First-principles data

Q: What does rev-vdW-DF2 give for TaHSe (space group P-3m1)?
A: The volume is 14.6 Å³/atom.

Q: What does r²SCAN+rVV10 give for MgCd4Te5 (space group I-4m2)?
A: The bulk modulus is 42 GPa.

Q: What does DFT (r2SCAN) give for the (041) surface of TiFe5 (space group Cmmm)?
A: The work function is 3.86 eV.

Q: What does hybrid DFT (HSE06) give for LiH₂SeI (space group Pmma, No. 51)?
A: The calculated band gap is 4.31 eV.

Task: estimate the G0W0 with spin-orbit coupling result for Y₃IrO₆ (space group R3̄, No. 148).
Answer: calculated band gap 3.85 eV

Q: What does DFT (r2SCAN) give for the (110) surface of AgCdSb (space group F4̄3m, No. 216)?
A: The surface energy is 0.56 J/m2.

Task: estimate the DFT (r2SCAN) result for the (0001) surface of hexagonal Pd₂Ge (space group P6̄2m, No. 189) (remark: on the Pd3Ge side of (0001), with the saddle 0.32 eV below the gas).
Answer: barrier to splitting gaseous H2S in r2SCAN 0.00 eV

Q: What does hybrid DFT (HSE06) give for Ba24TiSn7O40 (space group I-4m2)?
A: The calculated band gap with spin-orbit coupling is 3.08 eV, the density is 6.04 g/cm³ and the energy above competing phases is 92 meV/atom.

Task: estimate the DFT (r2SCAN) result for V2TcRu (space group Fm-3m).
Answer: formation energy -0.39 eV/atom

Q: What does DFT (r2SCAN) give for HfNb₂C₂ (space group R3̄m, No. 166)?
A: The shear modulus is 141 GPa and the Young's modulus is 353 GPa.

Q: What does DFT (r2SCAN) give for Ti₃W₁₃ (space group Amm2, No. 38)?
A: The calculated band gap is 0.00 eV.

Q: What does DFT (r2SCAN) give for AgHf₈Ti₁₅O₄₈ (space group Cm, No. 8) (remark: the magnetic order is undecided)?
A: The net magnetic moment is 0.01 μB/atom.

Task: estimate the DFT (r2SCAN) result for Ba₈Rh₇SbF₄₀ (space group P1̄, No. 2).
Answer: shear modulus 26 GPa and Young's modulus 68 GPa

Task: estimate the r²SCAN+rVV10 result for Pb₃Sn (space group P4̄m2, No. 115).
Answer: formation energy 0.21 eV/atom

Task: estimate the a calculation of effective masses (r²SCAN on HSE06's structure, without spin-orbit coupling) result for Ag₂SiP₂ (space group I4̄2d, No. 122).
Answer: mean hole mass 0.28 mₑ, hole mass in the lightest direction 0.18 mₑ, hole mass in the heaviest direction 0.40 mₑ, density-of-states mass of the holes 0.29 mₑ, holes' distance to the next band at their edge 0.92 eV and holes' least distance to the next band, among the states near their edge 0.85 eV

Task: estimate the DFT (r2SCAN) result for SrPdCu (space group Imma, No. 74).
Answer: shear modulus 28 GPa and Young's modulus 75 GPa